hybrid DFT (HSE06) predicts that Sc on Sn's site in rutile SnO2 [P42/mnm] (charge 0, spin 1/2, about Cs symmetry, nucleus: Sn with 6 O at 2.04 to 2.07 Å, 4.71 Å from the atom with the most spin) (remark: the isotropic part lacks core polarization) has an isotropic ¹¹⁹Sn hyperfine coupling constant A_iso of 12.7 MHz and an anisotropic part (A∥ − a)/2 of the ¹¹⁹Sn hyperfine interaction of 0.27 MHz.

hybrid DFT (HSE06) predicts that Sn on In's site next to Zn on In's site in bixbyite In2O3 [Ia-3] (charge +1, spin 1/2, on the In site with 6 O at a mean 2.19 Å and the In site with 6 O at a mean 2.19 Å, about C1 symmetry, nucleus: Sn with 6 O at 2.06 to 2.14 Å, part of the defect, 5.67 Å from the atom with the most spin) (remark: a lower, rearranged state exists; the isotropic part lacks core polarization) has an isotropic ¹¹⁹Sn hyperfine coupling constant A_iso of 1.61 MHz and an anisotropic part (A∥ − a)/2 of the ¹¹⁹Sn hyperfine interaction of -0.15 MHz.

hybrid DFT (HSE06) predicts that a Sn atom occupying a Zr lattice site (Sn_Zr) in baddeleyite (ZrO2) (charge -1, spin 1/2, about C1 symmetry, nucleus: Sn with 6 O at 2.07 to 2.37 Å, part of the defect and with the most spin) (remark: this charge is never the stable one; the isotropic part lacks core polarization) has an isotropic ¹¹⁹Sn hyperfine coupling constant A_iso of -24900 MHz and an anisotropic part (A∥ − a)/2 of the ¹¹⁹Sn hyperfine interaction of -65.7 MHz.

DD-PBE0 on HSE06 geometries predicts that a Sn atom occupying a Ga lattice site neighboring a H interstitial defect (Sn_Ga–H_i) in zinc blende GaAs [#216] (charge +1, spin 1/2, about C3v symmetry, nucleus: Sn with 4 As at 2.60 to 2.95 Å, part of the defect and with the most spin) (remark: this charge is never the stable one; the isotropic part lacks core polarization) has an isotropic ¹¹⁹Sn hyperfine coupling constant A_iso of -3633 MHz and an anisotropic part (A∥ − a)/2 of the ¹¹⁹Sn hyperfine interaction of -256 MHz.

r²SCAN on HSE06 geometries gives a Li atom occupying a Ga lattice site neighboring a Sn atom occupying a Ga lattice site (Li_Ga–Sn_Ga) in wurtzite GaN (charge 0, spin 1/2, about C1 symmetry, nucleus: Sn with 4 N at 2.00 to 2.08 Å, part of the defect, 4.67 Å from the atom with the most spin) (remark: the isotropic part lacks core polarization) an isotropic ¹¹⁹Sn hyperfine coupling constant A_iso of 15.5 MHz and an anisotropic part (A∥ − a)/2 of the ¹¹⁹Sn hyperfine interaction of -0.85 MHz.